## Ni$_{3}$GeSi$_{5}$ (P3m1, trigonal)
r2SCAN results
G: 56 GPa
modulus of elasticity: 150 GPa

## MgWSiO6 (P312)
r2SCAN results
electronic part of the relative permittivity at the r²SCAN level: 4.98

## Ir$_{16}$Si$_{9}$ (Fm-3m, cubic)
PBEsol results
net magnetic moment μ: 0.00 μB/atom

## Ta5S8 (C2/m)
r²SCAN+rVV10 results
computed band-gap energy: 0.00 eV

## KBa$_{7}$Bi$_{3}$Te$_{3}$ (R3, rhombohedral), (10-10)-oriented surface
r²SCAN+rVV10 results
remark: may be polar
E$_{surf}$: 0.60 J/m²

## Co2Sn3Te3 (R-3), (10-11) surface
r2SCAN results
non-dissociative H$_{2}$ adsorption energy with the r2SCAN functional: -0.59 eV

## BeSi$_{3}$As$_{2}$ (P-4m2, tetragonal)
HSE06 with spin-orbit coupling results
E$_{g}$,dir − E$_{g}$ (HSE06+SOC): 0.11 eV
decrease in the HSE06 bandgap on including SOC: 0.06 eV

## K$_{2}$NbO$_{3}$F (I4mm, tetragonal)
HSE06 results
net magnetic moment μ: 0.00 μB/atom

## ordered Sn$_{0.75}$Ge$_{0.25}$O$_{2}$ (P2/m, monoclinic)
r2SCAN results
volumetric mass density: 6.77 g cm⁻³
formation energy ΔE$_{cp}$ relative to the most competing phases: 36 meV/atom
cohesive energy of the solid: 4.85 eV atom⁻¹

## Ta$_{5}$N$_{6}$ (C2/m, monoclinic), (131)-oriented surface
r2SCAN results
E$_{surf}$: 1.39 J/m²

## YCu6O8Cl (Fm-3m)
r2SCAN results
largest atomic magnetic moment: 0.53 μB
magnetic polarization J: 0.12 T
absolute value of the spin polarization at E$_{F}$: 97 %
magnetic energy difference ΔE = E$_{other}$ − E$_{FM}$ (lowest-energy other order): -6 meV per magnetic atom

## Mn4GaSe8 (F-43m)
r²SCAN+rVV10 results
K$_{0}$: 54 GPa